{"compound": "clean ruthenium (0001) surface", "system": "TiCl4 adsorbed, 1.01 nm² periodic slab model", "method": "RPBE//r²SCAN+rVV10", "remark": "not checked against measurements", "E_ads of the molecule (negative = bound) [eV]": -0.90}
{"compound": "amorphous HfO₂ with 6.7 OH/nm²", "system": "dichlorobis(cyclopentadienyl)hafnium adsorbed on a full inhibitor layer of (dimethylamino)trimethylsilane (bound by SiMe3(NMe2) + H* → SiC3H9* + C2H7N; 2.5 per nm²), less one molecule per cell,, 1.19 nm² periodic slab model", "method": "optB88-vdW//r²SCAN+rVV10", "remark": "not checked against measurements; one patch of a glass that a learned potential made", "E_ads of the molecule (negative = bound) [eV]": -1.31}
{"compound": "amorphous SiO₂ with 4.1 OH/nm²", "system": "tricarbonyl(trimethylenemethane)ruthenium adsorbed on a full inhibitor layer of (dimethylamino)trimethylsilane (bound by SiMe3(NMe2) + H* → SiC3H9* + C2H7N; 2.8 per nm²), less one molecule per cell,, 1.45 nm² periodic slab model", "method": "ωB97M-V//r²SCAN+rVV10", "remark": "not checked against measurements; one patch of a glass that a learned potential made; the slab has a lower form", "E_ads of the molecule (negative = bound) [eV]": -0.72}
{"compound": "amorphous Al₂O₃ with 7.2 OH/nm²", "system": "tetrakis(dimethylamido)molybdenum adsorbed on a full inhibitor layer of bis(dimethylamino)dimethylsilane (bound by SiMe2(NMe2)2 + H* → SiC4H12N* + C2H7N; 1.8 per nm²), less one molecule per cell,, 1.11 nm² periodic slab model", "method": "optB88-vdW//r²SCAN+rVV10", "remark": "not checked against measurements; includes a rearrangement of the surface; its electronic state is in doubt; one patch of a glass that a learned potential made; the slab has a lower form", "E_ads of the molecule (negative = bound) [eV]": -1.58}
{"compound": "pristine (100) surface of TiN", "system": "MoO2Cl2 adsorbed on a full inhibitor layer of pivalic acid (bound by tBuCOOH → C5H9O2* + ½ H2; 3.9 per nm²), less one molecule per cell,, 1.78 nm² periodic slab model", "method": "r²SCAN+rVV10", "remark": "not checked against measurements; it binds more strongly between the inhibitors; the adsorbed precursor is ionized, so this holds only at about one per cell", "E_ads of the molecule (negative = bound) [eV]": -0.81}
{"compound": "bare Cu(111)", "system": "tricarbonyl(trimethylenemethane)ruthenium adsorbed on a full inhibitor layer of acetylacetone (enol) (bound by Hacac → C5H7O2* + ½ H2; 2.7 per nm²), less one molecule per cell,, 1.48 nm² cell", "method": "rev-vdW-DF2//r²SCAN+rVV10", "remark": "not checked against measurements; the inhibitors move aside, over an unknown barrier", "E_ads of the molecule (negative = bound) [eV]": -0.47}
{"compound": "W(110)-(2×1)-O (0.5 ML, threefold hollow sites)", "system": "HfCl4 adsorbed, 1.13 nm² periodic slab model", "method": "RPBE//r²SCAN+rVV10", "remark": "not checked against measurements", "E_ads of the molecule (negative = bound) [eV]": 0.08}
{"compound": "amorphous Si3N4 with 4.3 NH2 and 4.3 NH per nm²", "system": "tricarbonyl(trimethylenemethane)ruthenium adsorbed on a full inhibitor layer of acetic acid (bound by AcOH + NH2* → C2H3O2* + NH3; 4.3 per nm²), 1.16 nm² cell", "method": "rev-vdW-DF2//r²SCAN+rVV10", "remark": "not checked against measurements; one patch of a glass that a learned potential made; the slab has a lower form", "E_ads of the molecule (negative = bound) [eV]": -0.56}
{"compound": "AlN(0001), with NH2 on three in four of the top Al atoms and NH3 on the rest", "system": "bis(2,4-dimethylpentadienyl)ruthenium adsorbed, 1.00 nm² cell", "method": "r²SCAN+rVV10", "remark": "not checked against measurements; the polar slab has an unscreened field", "E_ads of the molecule (negative = bound) [eV]": -0.73}
{"compound": "clean molybdenum (110) surface", "system": "phenylphosphonic acid adsorbed, 1.12 nm² periodic slab model", "method": "r²SCAN+rVV10", "E_ads of the molecule (negative = bound) [eV]": -4.26}
{"compound": "amorphous Ta₂O₅ with 4.7 OH/nm²", "system": "tricarbonyl(2,3-dimethylbutadiene)ruthenium adsorbed, 1.27 nm² periodic slab model", "method": "r²SCAN+rVV10", "remark": "not checked against measurements; one patch of a glass that a learned potential made; the slab has a lower form", "E_ads of the molecule (negative = bound) [eV]": -1.17}
{"compound": "Si(100)-p(2×2) (bare surface, buckled dimers)", "system": "SiHCl3 adsorbed, 1.18 nm² periodic slab model", "method": "HSE06-D3(BJ)//r²SCAN+rVV10", "remark": "not checked against measurements", "E_ads of the molecule (negative = bound) [eV]": -0.61}
{"compound": "clean cobalt (0001) surface", "system": "MoCl5 adsorbed on a full inhibitor layer of bis(dimethylamino)dimethylsilane (bound by SiMe2(NMe2)2 → SiC6H17N2* + ½ H2; 0.7 per nm²), 1.47 nm² periodic slab model", "method": "rev-vdW-DF2//r²SCAN+rVV10", "remark": "not checked against measurements; its electronic state is in doubt; the inhibitors move aside, over an unknown barrier", "E_ads of the molecule (negative = bound) [eV]": -4.12}
{"compound": "4H-SiC(0001), with one OH on each top Si atom", "system": "bis(ethylcyclopentadienyl)ruthenium adsorbed, 0.98 nm² cell", "method": "r²SCAN+rVV10", "remark": "not checked against measurements; on the hexagonally stacked one of this polytype's two terraces", "E_ads of the molecule (negative = bound) [eV]": -0.79}